Calculated properties

GaInAsSb in C2/m, No. 12 was studied in DFT-PBEsol, where its average distance from the In site to its 8 nearest neighbors equals 2.979 Å.